{"compound": "ordered MgSe0.125Te0.875", "space_group": "Pmm2", "system": "+4.5% [010] uniaxial strain", "method": "DFT (LDA)", "hole eff. mass (directional harmonic avg.) [m_e]": 0.373}
{"compound": "Cr6Al2O", "space_group": "P-3m1", "method": "MACE-MPA-0 (machine-learned potential)", "remark": "doubtful: it relaxed to a cell whose proportions differ from the given one's by over 8%", "polycrystalline shear modulus in the Voigt-Reuss-Hill approximation [GPa]": 39.21, "VRH-averaged elastic modulus E [GPa]": 100.5, "second-order elastic constant C11 [GPa]": 97.17, "second-order elastic constant C12 [GPa]": 58.02, "second-order elastic constant C13 [GPa]": 57.65, "second-order elastic constant C33 [GPa]": 171.6}
{"compound": "RhTa4", "space_group": "I4/m", "system": "+3% biaxial strain parallel to (001), zero out-of-plane strain", "method": "DFT (r2SCAN)", "remark": "doubtful", "strain energy [meV atom⁻¹]": 44.49}
{"compound": "Al3Ni4MgCa2", "space_group": "P-4m2", "method": "hybrid DFT (HSE06)", "remark": "doubtful: the run may have ended in a false, metastable or unconverged electronic or spin state", "electronic density of states near the Fermi level (within about 0.2 eV) [states/eV per atom]": 0.379}
{"compound": "D022 Al3Nb", "space_group": "I4/mmm", "method": "DFT (LDA)", "electronic density of states near the Fermi level (within about 0.2 eV) [states/eV per atom]": 0.168, "mean Fermi velocity ⟨vF⟩ [10⁵ m/s]": 2.942}
{"compound": "Nb2LaKO6", "space_group": "C2/m", "method": "DFT (PBEsol)", "formation energy from the elements [eV per atom]": -2.7}
{"compound": "ordered Sr0.5Ca0.5Mg2Al2N4", "space_group": "P1", "system": "ε_biax = +1.5% in the (001) plane", "method": "hybrid DFT (HSE06)", "mean atomic volume [Å3/atom]": 12}
{"compound": "NiCo4Fe4Mn", "space_group": "P4mm", "system": "at the lattice parameters of MnFe4Pt4Ni", "method": "MS1", "net spin moment [μB per atom]": 2.4}
{"compound": "InAuNb", "space_group": "P6_3/mmc", "method": "DFT (PBEsol)", "lowest zone-center optical phonon frequency (negative if imaginary) [cm-1]": 50.82}
{"compound": "SnSeS", "space_group": "P2/m", "method": "DFT (PBEsol)", "mean atomic volume [Å3/atom]": 25}
{"compound": "Zn2Ba", "space_group": "C2/c", "method": "DFT (PBEsol)", "electronic density of states near the Fermi level (within about 0.4 eV) [states/eV per atom]": 0.675}
{"compound": "BiFe2Sr2SbN", "space_group": "Cm", "method": "hybrid DFT (HSE06)", "calculated energy band gap [eV]": 0.0}